compound & space group & case & method & remark & result \\
\hline
Fe$_2$Ge & P$\bar{6}$2m & - & DFT (LDA) & - & density of states within about 0.4 eV of the Fermi level 0.824 states/eV per atom; spin polarisation near the Fermi level -62.27 %; largest spin moment on one atom 2.216 μB \\
ZrNbCN & P4mm & Hf substituting for Nb (next to 1 C and 5 N), 12.5% Hf & r2SCAN+D3(BJ)-ATM & - & density of states within about 0.4 eV of the Fermi level 0.334 states/eV per atom \\
Hf$_3$GaN$_2$ & P6$_3$/mmc & neutral C in an interstitial position (C$_{i}$), 48 atoms/cell & r2SCAN+SOC & - & density of states within about 0.4 eV of the Fermi level 0.339 states/eV per atom \\
cubic perovskite BaMoO$_3$ & - & Sc dopant on a Ba site (Sc$_{Ba}$), 14.3% Sc-doped & HSEsol & doubtful: the cell's symmetry or starting geometry may have kept it from a lower structure & density of states within about 0.4 eV of the Fermi level 0.367 states/eV per atom \\
TaMn$_2$Si & Fm$\bar{3}$m & Zn dopant on a Si site (Zn$_{Si}$), 1 out of 8 & HSE12 & doubtful: the cells may be in different spin or electronic states, so their differences needn't come from the stated change & density of states within about 0.4 eV of the Fermi level 0.171 states/eV per atom; largest spin moment on one atom 0.975 μB \\
K2NbCl6 & P-3m1 & neutral Nb interstitial, 27-atom cell & DFT-r2SCAN & - & density of states within about 0.4 eV of the Fermi level 0.562 states/eV per atom \\
Ti$_2$C & I4$_1$/amd & - & DFT-PBEsol & - & density of states within about 0.4 eV of the Fermi level 0.518 states/eV per atom \\
Rh$_3$PtAl$_4$ & P4/mmm & neutral antisite Rh on the Al sublattice (Rh$_{Al}$) (next to 8 Rh), 32 atoms/cell & rev-vdW-DF2 & - & density of states within about 0.4 eV of the Fermi level 0.441 states/eV per atom \\
BaMg2Au2 & I4/mmm & - & HSE12 & - & density of states within about 0.4 eV of the Fermi level 0.410 states/eV per atom \\
CaPd2PAs & I4mm & Si substituting for As, 1 in 9 & MS1 & - & density of states within about 0.4 eV of the Fermi level 0.395 states/eV per atom \\
AgAl$_7$ & P4/mmm & neutral vacancy on the Ag sublattice (V$_{Ag}$), 32 atoms/cell & DFT-r2SCAN & doubtful & density of states within about 0.4 eV of the Fermi level 0.352 states/eV per atom \\
Ti$_2$SbS & R3m & neutral O in an interstitial position (O$_{i}$), 52 atoms/cell & DFT-PBEsol & - & density of states within about 0.4 eV of the Fermi level 0.657 states/eV per atom \\
PdCoO$_2$ delafossite & - & Sc dopant on a Co site (Sc$_{Co}$), 1 out of 7 & DFT-r2SCAN & - & density of states within about 0.4 eV of the Fermi level 0.189 states/eV per atom \\
HfZr$_2$MoC$_4$ & R3m & neutral antisite Hf on the Zr sublattice (Hf$_{Zr}$) (site 1 of 2), 32 atoms/cell & DFT-r2SCAN & - & density of states within about 0.4 eV of the Fermi level 0.229 states/eV per atom \\
BaMg$_5$Ga$_2$ & Immm & neutral vacancy on the Ba sublattice (V$_{Ba}$), 32 atoms/cell & DFT-r2SCAN & - & density of states within about 0.4 eV of the Fermi level 0.410 states/eV per atom \\
Ti$_4$ZnGe$_7$ & I$\bar{4}$m2 & neutral antisite Ge on the Ti sublattice (Ge$_{Ti}$) (10-fold site), 48 atoms/cell & DFT-PBEsol & - & density of states within about 0.4 eV of the Fermi level 0.404 states/eV per atom \\
Ca$_2$Zn$_2$Bi$_3$ & P$\bar{1}$ & In dopant on a Bi site (In$_{Bi}$) (next to 1 Bi, 6 Ca and 1 Zn), 1 out of 12 & DFT (LDA) & - & density of states within about 0.4 eV of the Fermi level 0.206 states/eV per atom \\
Y$_4$InS$_3$ & I4/mmm & - & MS0 & - & density of states within about 0.4 eV of the Fermi level 0.264 states/eV per atom \\
TlTe & C2/c & - & DFT-HSE06 & doubtful & density of states within about 0.4 eV of the Fermi level 0.259 states/eV per atom \\
Sr$_2$Pd$_4$GeBi$_3$ & P$\bar{4}$m2 & neutral vacancy on the Bi sublattice (V$_{Bi}$) (5-fold site), 30 atoms/cell & DFT-HSE06 & - & density of states within about 0.4 eV of the Fermi level 0.449 states/eV per atom \\
Ba$_2$In$_2$AsP & Pmn2$_1$ & - & DFT-PBEsol & - & density of states within about 0.4 eV of the Fermi level 0.219 states/eV per atom; energy of mixing from BaInP and BaInAs in the Pnma structure 1.985 meV/atom \\
HfRhCoIn & I-4m2 & Pd substituting for Rh, 1 in 8 & DFT-PBEsol & - & density of states within about 0.4 eV of the Fermi level 0.579 states/eV per atom; spin polarisation near the Fermi level 0.71 %; net spin moment of the cell 0.372 μB; largest spin moment on one atom 1.052 μB \\
FeB-type TiSi & - & - & BEEF-vdW & - & density of states within about 0.4 eV of the Fermi level 0.423 states/eV per atom \\
Ti3Pd5 & P4/mmm & Y substituting for Pd (next to 5 Pd and 5 Ti), 1 in 20 & SOGGA & - & density of states within about 0.4 eV of the Fermi level 0.839 states/eV per atom \\
LaMn$_2$BSi$_2$ & P4/mmm & - & r2SCAN+rVV10 & - & density of states within about 0.4 eV of the Fermi level 0.363 states/eV per atom; spin polarisation near the Fermi level -17.03 %; largest spin moment on one atom 2.799 μB \\
Y$_3$Zn$_9$Al$_2$ & C2/m & Pb dopant on an Al site (Pb$_{Al}$), 1 out of 4 & mBEEF & - & density of states within about 0.4 eV of the Fermi level 0.415 states/eV per atom \\
ScTiPd$_6$ & P4/mmm & - & DFT-HSE06 & doubtful & density of states within about 0.4 eV of the Fermi level 0.289 states/eV per atom \\
YTaAl & P4/nmm & neutral Y vacancy, 24-atom cell & DFT-r2SCAN & - & density of states within about 0.4 eV of the Fermi level 0.813 states/eV per atom \\
Sr5Pd2Sn & Fmmm & neutral Sn interstitial, 32-atom cell & DFT-HSE06 & doubtful: a label or description may not fit the structure that was computed & density of states within about 0.4 eV of the Fermi level 0.441 states/eV per atom \\
BaZnGa & P63/mmc & - & vdW-DF2 & - & density of states within about 0.4 eV of the Fermi level 0.854 states/eV per atom \\
V2Pt9Zn & P4/mmm & neutral Pt vacancy (site 3 of 4), 48-atom cell & DFT-PBEsol & - & density of states within about 0.4 eV of the Fermi level 0.842 states/eV per atom; spin polarisation near the Fermi level 38.10 %; net spin moment of the cell 4.656 μB; largest spin moment on one atom 0.855 μB \\
FeCo$_7$ & Fm$\bar{3}$m & Mo dopant on a Fe site (Mo$_{Fe}$), 1 out of 4 & DFT-PBEsol & - & density of states within about 0.4 eV of the Fermi level 1.192 states/eV per atom; spin polarisation near the Fermi level -40.74 %; net spin moment of the cell 48.5 μB; largest spin moment on one atom 2.506 μB \\